Calculated properties

Ge-centred dangling bond with Si₂Ge back-bonds near the SiO2/Si0.5Ge0.5(001) interface with Si0.5Ge0.5 at its own relaxed lattice constant, 1.4 Å into the Si0.5Ge0.5 from interface 1, total charge 0, reaction: Ge• + H2O → Ge-OH + H / RPBE (remark: one path at one site in one model; the released atom ends up bonded, not free; not checked against measurements) / energy change of the reaction (products minus reactants): 0.80 eV
O-vacancy defect near the interface between SiO2 and Ge(001), 0.5 Å into the amorphous SiO2 from interface 1, total charge 0, reaction: Si-Ge + H2O → Si-OH + H-Ge / DFT-r2SCAN (remark: one path at one site in one model; may include a change elsewhere in the stack; not checked against measurements) / energy change of the reaction (products minus reactants): -0.30 eV